Computed values

Compound & Space group & Case & Method & Remark & Result \\
\hline
amorphous In-Ga-Zn-O (In:Ga:Zn = 2:3:1) & - & O atom (of a hydroxyl; neighbours Ga at 1.90 Å (which has 5 O), In at 2.09 Å (6 O); H at 0.983 Å; 0.98 Å from the defect) at interstitial H (charge +1; as a hydroxyl; nearest metals Ga at 2.5 Å, Ga at 2.6 Å, Ga at 2.6 Å, Zn at 2.7 Å and In at 2.8 Å) & HSE06 ΔSCF on r²SCAN geometries & a learned potential made the glass; without the cell's charged background, about 0.2 eV higher per unit of positive charge & O 1s chemical shift in binding energy, referenced to the average of all O sites in the defect-free film 0.89 eV \\
SiO$_2$(101) (α-cristobalite, 4.9 single silanols/nm²) & - & reaction O-Zr(C5H5)(NMe2)2* + NH3 → O-Zr(NH2)(NMe2)2* + CpH (co-reactant's ligand exchange; following O-H* + ZrCp(NMe2)3 → O-Zr(C5H5)(NMe2)2* + HNMe2; the grafted Zr is bonded to one O of the surface), cell area 1.63 nm² & transition-state theory on HSE06-D3(BJ)//r²SCAN+rVV10 with a ωB97M-V cluster correction & r2SCAN+rVV10 missed its lab check on barriers; a barrierless path may exist; a higher saddle may lie on the way & log_10 r for barrier crossing from the gas phase (r in s⁻¹ per unoccupied site, p = 1 Torr, T = 100 °C) -11.7; log_10 r for barrier crossing from the gas phase (r in s⁻¹ per unoccupied site, p = 1 Torr, T = 200 °C) -8.6; log_10 r for barrier crossing from the gas phase (r in s⁻¹ per unoccupied site, p = 1 Torr, T = 300 °C) -6.5; log_10 r for barrier crossing from the gas phase (r in s⁻¹ per unoccupied site, p = 1 Torr, T = 400 °C) -5.0; common logarithm of the rate coefficient in s⁻¹ for reaction from the adsorbed state at T = 100 °C -9.4; common logarithm of the rate coefficient in s⁻¹ for reaction from the adsorbed state at T = 200 °C -4.7 \\
H-Ge(111) surface with each top Ge atom singly terminated & - & etch step (*Ge)SiH(OH)2 + H2O(g) → *GeH + SiH(OH)3(g) (H2O breaking the last Si-Ge back bond), cell area 1.25 nm² & r²SCAN+rVV10 & its k-points omit Γ, so the gap may be too wide & HOMO level of the slab before the etch step (E$_{vac}$ = 0) -5.02 eV; E$_{LUMO}$ (slab, before reaction, vs. vacuum) -3.53 eV; position of the slab's highest occupied electronic level after the step and loss of any gaseous product (vacuum level set to zero) -4.69 eV \\
SiO$_2$ layer on Si(001) (model no. 2) & - & Si dangling bond (backed by three Si, a centre of the Pb family) near the interface, 1.2 Å into the Si from interface 2, total charge 0, reaction: Si-H + NH3 → Si-NH2 + H2 & r²SCAN+rVV10 + transition-state theory with a kT/h prefactor & one path at one site in one model; the bonds that change differ from those named; not checked against measurements & log₁₀ of the forward reaction rate (s⁻¹) including zero-point energy at 125 °C -9.7; log₁₀ of the forward reaction rate (s⁻¹) including zero-point energy at 400 °C -0.2 \\
β-Si$_3$N$_4$(0001) with 6.0 NH$_2$/nm² and 6.0 NH/nm² & - & band of the skeletal bend at Si bonded to C, N and two O (mixed with the skeletal bend at CH bonded to two C; the 3rd highest in wavenumber of 3 such; one mode per cell) at the reacting site after the step N-H* + SiPh(OMe)3 → N-SiPh(OMe)2* + MeOH, 1.5 nm² surface cell & rev-vdW-DF2 & such values missed their lab check in r2SCAN+rVV10; the product may have lower forms; less sure, as it couples to atoms that were held & harmonic wavenumber 384 cm⁻¹ \\
reaction Co(CO)$_3$(NO)* → Co(CO)$_2$(NO)* + CO* on Co/Si-terminated CoSi(100) precovered with 4.3 I per nm² & - & supercell area of 1.17 nm² & r²SCAN+rVV10//rev-vdW-DF2 & the same calculation in rev-vdW-DF2 missed its lab check on clean surfaces' barriers; the barrier may be far too high, as the top wasn't joined to the reactant; any barrier to entering the layer is left out; no saddle, as the path falls straight to the products; the slab's lower magnetic state isn't used & barrier along the proposed path, relative to the gas-phase reactant -1.51 eV \\
interstitial Ge in organosilicate glass (SiCOH) with CH$_2$ making up a quarter of the inter-silicon bridges & - & averaged over cells with only the lowest-energy site of each counted & PBEsol on r²SCAN geometries & not checked against measurements; the glass is a bond-switching model & trap level E$_t$ − E$_v$ (+/2+) 1.06 eV; trap level E$_t$ − E$_v$ (0/+) 1.29 eV \\
corundum (Al$_2$O$_3$) & - & calcium–carbon complex (CaAl–CO), charge +1, atom: Al with 3 O at 1.72 to 1.75 Å and 1 C at 1.93 Å, 1.9 Å from the defect & r²SCAN ΔSCF & such values missed their lab check, which had only other elements & Al 2p core-level shift relative to the perfect crystal -0.41 eV; initial-state component of the aluminum 2p XPS chemical shift, referenced to the defect-free host -0.29 eV; final-state contribution to the Al 2p core-level shift relative to the perfect crystal -0.12 eV \\
outward diffusion of H at the Cu(100) surface & - & the most weakly bound atom of an adsorbed layer of 10.2 H atoms/nm² (6 per cell), with the others left on the surface, from its most stable site up to 2.15 Å deep to that on the surface & rev-vdW-DF2 & not checked against measurements; a host atom moved far off its site; metastable, as a structure with another adatom moved lies lower; rough, as the saddle is mainly a motion of other atoms; the saddle leads to a state with another adatom moved & ZPE correction to E$_a$ -0.08 eV; pre-exp. factor (300 °C) 1.1e+13 s⁻¹ \\
(2×1)-reconstructed Si$_{0.5}$Ge$_{0.5}$(100) with each dimer atom capped by a single H & - & C atom (in C6H18AlN3; bonded to 3 H and N; C-N 1.49 Å; one of 2 alike) of reacted Al(NMe2)3 (inserted into a surface Ge-Si bond), surface concentration Γ = 0.82 nm⁻² & r²SCAN+rVV10 & one random arrangement of the alloy; other products may be lower & smallest bond length d(C–H) 1.09 Å; longest C–H bond length 1.10 Å; height z (z = 0 at the top heavy atom of the adsorbate-free surface) 2.4 Å \\
interfacial P at coincident Mo(110)/w-AlN(000$\bar{1}$) (N-terminated) & - & one impurity atom per 0.84 nm², near-coincidence match of 6:5 surface cells, in-plane rotation 19.5°, misfit accommodated by straining AlN 1.4% and -0.6% & RPBE & the same calculation in r2SCAN missed its lab check; an idealized interface, with no sites tried inside the AlN; includes a transfer of charge that parted faces wouldn't have & Rice-Wang change in cleavage work per impurity atom (negative when embrittling), impurity left on the AlN side of the cleaved interface -1.81 eV \\
p(2×1)-O/Mo(110) (0.5 ML, threefold hollow) & - & surface Mo atom (bonded to O and 10 Mo, and to 2 C of the adsorbate; 1.0 Å below the adsorbate-free surface's top heavy atom) beside intact adsorbed tricarbonyl(1,3-cyclohexadiene)ruthenium, surface concentration Γ = 0.89 nm⁻² & RPBE ΔSCF on r²SCAN+rVV10 geometries & its lab check passed, but had no case like this; a bond of the surface opens & Mo 3d5/2 core-level binding energy (CLBE, Fermi-level reference, aligned to one measured peak) 228.28 eV; Mo 3d5/2 core-level shift with respect to the substrate line 0.39 eV \\
HCOOH(a) → HCO(a) + OH(a) on Ir(111) precovered with 7.8 × 10¹⁴ CO/cm² & - & supercell area of 1.03 nm² & r²SCAN+rVV10//rev-vdW-DF2 & the same calculation in rev-vdW-DF2 missed its lab check on clean surfaces' barriers; the layer rearranges into a higher form than its reference, and a lower one may exist; any barrier to entering the layer is left out & E$_{TS}$ − E(gas-phase reactant) -0.21 eV \\
thermal ALD of Ru on Ru(10$\bar{1}$5) using Ru(Me-amd)2(CO)$_2$ and O$_3$ & - & doses: 10 Pa for 2 s then 100 Pa for 10 s, with 5 s purges, Me-amd: N,N'-dimethylacetamidinate & a mean-field microkinetic model on rev-vdW-DF2 (worse than guessing on published processes) & this model missed its lab check; every site acts as a step edge in the model; the precursor already loosens a ligand as it lands; the model has no sink for the precursor's carbon, so any that stays limits growth; saturation is unsure, as dense layers rebuild the surface; by-products leave only because the model's crowding weakens their binding; self-limited growth & net Ru deposition per ALD cycle at 300 °C 16 atoms/nm²; net Ru deposition per ALD cycle at 400 °C 13 atoms/nm² \\
the aqueous conversion of [Ba(C3H3O4)(H2O)8]⁺ (capped square antiprismatic, singlet, ligand bound by 1 carboxyl O, protonated at carboxyl O) to [Ba(C3H3O4)(H2O)7]⁺ (dodecahedral, singlet, ligand bound by 1 carboxyl O, protonated at carboxyl O) & - & balanced by liquid water; ligand, in any protonation state: malonate & PBE0-D3(BJ)/SMD//B3LYP-D4 with no outer waters & not checked against measurements & ΔG°(25 °C) -8.8 kJ/mol \\
amorphous In-Ga-Zn oxide (In:Ga:Zn = 1:2:1) & - & Ga atom (bonded to 4 O; 3.01 Å from the defect) at an O vacancy holding one H (charge +1; as H on metal; the missing O was bonded to 2 Ga and 1 Zn; nearest metals Ga at 1.6 Å, Zn at 2.6 Å, Ga at 2.7 Å, Ga at 2.9 Å and Ga at 3.1 Å) & LAK on r²SCAN geometries & such values missed their lab check; a learned potential made the glass & ⁷¹Ga quadrupolar coupling constant C_Q 11.2 MHz \\
the aqueous cleavage of the Si-Si bond of SiF2-Si on an edge of a ten-atom cage cut from silicon and capped with H, as on a (100) face (a cluster model of silicon) by HF with H3O⁺ & - & 3 further explicit waters, etchant at 1 mol/L, its parts already together, an alternative to the lowest path found, associative path & r²SCAN-D4/SMD//B3LYP-D4 & this method missed its lab check & ΔG‡(25 °C, largest rise from reactants or any earlier minimum) 93.4 kJ/mol \\
wurtzite CdS & P6$_3$mc & substitutional gold on the cadmium site (AuCd), best-case growth conditions for incorporation, μ_Au = 0 eV and μ_Cd = -1.39 eV with the elemental standard states as zero & r²SCAN+rVV10 with HSE06 band edges + a polaron self-interaction correction & not checked against measurements & E$_f$(q = 0, E$_F$ = E$_{VBM}$) 1.33 eV \\
an O vacancy in amorphous In2O3 & - & 180-atom sample no. 2 & HSE06 + transition-state theory with r²SCAN prefactors & a learned potential made the glass; not checked against measurements; corrected for the glass's own relaxation & log10 D (cm²/s) at 100 °C, q = +2 -18.5; log10 D (cm²/s) at 200 °C, q = +2 -14.7; log10 D (cm²/s) at 300 °C, q = +2 -12.2; log10 D (cm²/s) at 400 °C, q = +2 -10.5 \\
amorphous indium zinc oxide with an atomic In:Zn ratio of 1:3 & - & O atom (neighbours Zn at 1.95 Å (which has 4 O), Zn at 2.05 Å (5 O), In at 2.14 Å (4 O), In at 2.27 Å (6 O); 1.93 Å from the defect) at an O vacancy (charge +2; the missing O was bonded to 1 In and 3 Zn; nearest metals Zn at 2.3 Å, In at 2.3 Å, Zn at 2.6 Å, Zn at 2.7 Å and Zn at 2.7 Å), broadened by 1 eV, energy scale aligned to the experimental peak of ZnO & LAK with a full core hole on r²SCAN geometries & not checked against measurements; a learned potential made the glass & X-ray absorption cross-section σ at O K-edge peak 1 of 3 1.01 Mb; O K-edge XAS peak cross-section (peak 2 of 3) 0.51 Mb; O K-edge XANES peak cross-section (peak 3 of 3) 0.44 Mb \\
HfZrO$_4$ & P2$_1$ & substitutional silver on the hafnium site (AgHf), alloy with ordered site occupancies & DD-RSH-CAM & - & ZPL (e⁻ capture at q = -2) 3.44 eV; structural relaxation energy after a defect of charge -2 captures an electron 1.23 eV; mean energy of the phonons coupled to electron capture by a center of charge -2 68 meV; Huang–Rhys factor S (lower bound, electron capture, q = -2) 18.1; classical activation energy for non-radiative electron capture by a centre of charge -2 1.00 eV; photoluminescence peak energy for radiative recombination of a conduction-band electron with the defect in charge state -2 2.21 eV \\
HfF$_4$($\bar{1}$11) & - & reaction Hf(acac)2* + F* + Hacac(g) → Hf(acac)3* + HF(g) at a top Hf atom (originally bonded to 6 F), 1.78 nm² supercell & RPBE//r²SCAN+rVV10 & not checked against measurements; a state may be metastable & ΔE$_{rxn}$ for the ligand-uptake step 2.28 eV \\
bare GaN(10-10) & - & surface N atom (bonded to 3 Ga, and to C of the adsorbate; level with the adsorbate-free surface's top heavy atom; one of 2 alike) beside intact adsorbed hexafluorobutadiene, coverage 1.01 per nm² & PBEsol ΔSCF on r²SCAN+rVV10 geometries & its lab check passed, but had no case like this & N 1s binding energy (referenced to the vacuum level of the adsorbate-free surface, calibrated to one measured line) 402.82 eV; N 1s core-level shift with respect to the substrate line 0.74 eV \\
otherwise clean Si(001)-2×1 with one P atom substituted at the nearest equivalent top-layer site that is not bonded to the site & - & reaction SiH2Cl* → SiHCl* + H* (decomposition of an adsorbed fragment; the group's H moves to a surface Si atom that is three or more bonds from its site, and its Si atom bonds to a surface Si atom that is two bonds from its site) at the two atoms of one dimer (Si-SiH2Cl and Si-Cl), 2.36 nm² supercell & transition-state theory on HSE06-D3(BJ)//r²SCAN+rVV10 & r2SCAN+rVV10 missed its lab check on barriers; a bare dimer is flat rather than buckled in some state; a lower path may exist; its electronic state is in doubt; the reference surface relaxed to a lower form & base-10 logarithm of the barrier-crossing rate constant in s⁻¹ at 400 °C 4.5; base-10 logarithm of the barrier-crossing rate constant in s⁻¹ at 600 °C 6.4; base-10 logarithm of the barrier-crossing rate constant in s⁻¹ at 800 °C 7.6; base-10 logarithm of the barrier-crossing rate constant in s⁻¹ at 1000 °C 8.4 \\